Q: What does HSE12s give for a neutral La vacancy in LaSc₂NO₂ (P3̄m1) (54-atom cell)?
A: The density of states within about 0.4 eV of the Fermi energy is 0.189 states/eV per atom.

Task: estimate the DFT-LDA result for Hf substituting for Pt in A15 Nb₃Pt (1 in 8).
Answer: density of states within about 0.4 eV of the Fermi energy 1.041 states/eV per atom

Q: What does HSE06 hybrid DFT give for a neutral Al antisite on the Cu site in Sr₂Cu₃Al₆ (P31m) (33-atom cell)?
A: The density of states within about 0.4 eV of the Fermi energy is 0.349 states/eV per atom.

Task: estimate the GGA-PBEsol result for a neutral Zn antisite on the Al site in Sc₃Zn₉Al₂ (C2/m) (28-atom cell).
Answer: density of states within about 0.4 eV of the Fermi energy 0.471 states/eV per atom

Task: estimate the GGA-PBEsol result for a neutral interstitial N atom in CaAu₁₀Cu₂ (P1̄) (26-atom cell).
Answer: density of states within about 0.4 eV of the Fermi energy 0.310 states/eV per atom

Task: estimate the HSE06+D3(BJ) result for W₂V₂S₅Se₃ (P3m1).
Answer: density of states within about 0.4 eV of the Fermi energy 0.049 states/eV per atom, degree of spin polarisation around E_F 44.67 % and largest local spin magnetic moment μ_spin 1.127 Bohr magnetons

Task: estimate the optB88-vdW result for I substituting for Te (site 2 of 3) in PtPd₂Te₆ (P3̄m1) (1 in 24).
Answer: density of states within about 0.4 eV of the Fermi energy 0.502 states/eV per atom

Q: What does AM05 give for Ti₂Ge (P4/nmm)?
A: The density of states within about 0.4 eV of the Fermi energy is 0.880 states/eV per atom.

Q: What does WC give for CuInHfO₄ (Pmc2₁)?
A: The density of states within about 0.4 eV of the Fermi energy is 0.210 states/eV per atom.

Q: What does OFR2 give for a neutral Al vacancy in Pt₂CuAl₂ (P4/mbm) (30-atom cell)?
A: The density of states within about 0.4 eV of the Fermi energy is 0.261 states/eV per atom.

Task: estimate the DFT-LDA result for Nb₂PdPtGe₂ (Pmc2₁).
Answer: density of states within about 0.4 eV of the Fermi energy 0.619 states/eV per atom

Q: What does vdW-DF2 give for Mn₄FePt₃ (Pmmm)?
A: The density of states within about 0.4 eV of the Fermi energy is 0.959 states/eV per atom, the degree of spin polarisation around E_F is 15.96 % and the largest local spin magnetic moment μ_spin is 3.498 Bohr magnetons.

Q: What does HISS give for La₃AuGa₃Ge₂ (P31m)?
A: The density of states within about 0.4 eV of the Fermi energy is 0.356 states/eV per atom.

Task: estimate the r2SCAN meta-GGA result for Mn4Pd5Ag (P4/mmm) (remark: not the ground state).
Answer: density of states within about 0.4 eV of the Fermi energy 0.338 states/eV per atom, degree of spin polarisation around E_F -25.57 % and largest local spin magnetic moment μ_spin 4.252 Bohr magnetons

Q: What does TM give for In₂AlTe₄ (I4̄2m)?
A: The density of states within about 0.4 eV of the Fermi energy is 0.327 states/eV per atom.

Task: estimate the HSE06 hybrid DFT result for a neutral La vacancy (site 2 of 2) in La6CO5 (C2/m) (36-atom cell).
Answer: density of states within about 0.4 eV of the Fermi energy 0.269 states/eV per atom